substrate-free Hf₀.₅Zr₀.₅O₂ film with a thickness of 4 cation layers, cut parallel to the (011) plane of the polar Pca21 crystal, bare faces, alternately stacked Hf and Zr planes, polar direction parallel to c; PBEsol on r²SCAN+rVV10 geometries (remark: not checked against measurements; includes the effect of the field from its faces' net charge; it may have no barrier to the lower form; only metastable); slab energy in excess of the bulk crystal divided by the total area of both surfaces: 1.670 J/m^2; total energy relative to the bulk m-phase (P21/c): 1031.8 meV per cation
slab model of the tetragonal HfO₂ (100) surface (P42/nmc, free-standing, 8 cation layers), orientation referred to a 3.6 Å × 3.6 Å × 5.2 Å cell, in-plane strain εxx = εyy = -3%, uncovered faces; r²SCAN+rVV10 (remark: not checked against measurements; the film left that phase as it relaxed, and what it became depends on the search); surface excess energy per unit area, averaged over both sides and referenced to the equally strained crystal: 1.527 J/m^2; total energy minus that of the strain-free bulk P21/c structure: 606.5 meV per cation; magnitude of the vacuum-level step across the film: 0.00 eV